With DFT-LDA, we obtain for MnTe2 (R-3m, #166) (-2.4% (0001) biaxial strain, out-of-plane dimension fixed) a net magnetic moment μ of 0.9 μB per atom.

With r2SCAN meta-GGA, we obtain for Bi2Sc2Rb2S (I4/mmm, #139) a unit cell dimension a of 4.989 Å, a c lattice constant of 18.79 Å, a crystallographic density Dx of 5.049 g/cc and a nearest-neighbor distance averaged over all atoms of 2.940 Å.

Calculations on NiMnSi4 (P4/mmm, #123) with PET-OMat-S (machine-learned potential) yield an enthalpy of formation of -0.3 eV per atom.

Calculations on Ba2BiSbO6 (R-3) (+0.5% biaxial strain in the (0001) plane) with r2SCAN meta-GGA yield a median energy of optical excitations of 7.536 eV, a strain energy of 0.460 meV atom⁻¹ and a mean in-plane stress σ∥ (positive = tensile) of 1.121 GPa.